Calculated properties

[LAK + Landauer transport] Σ37 (610)[001] symmetric tilt grain boundary in bcc Mo (remark: the same calculation in r2SCAN missed its lab check): area-normalized resistance = 0.538 fΩ m², mean electron reflection probability = 39.1 %, ballistic Landauer conductance per unit area = 0.7272 ×10¹⁵ S/m²
[r2SCAN-D4//ωB97X-D3(BJ)] dissociative attachment of a free electron to SiClBrI (gas phase, products SiBrI⁻ and Cl) (remark: not checked against measurements): thermochemical threshold Eth(0 K) = 1.41 eV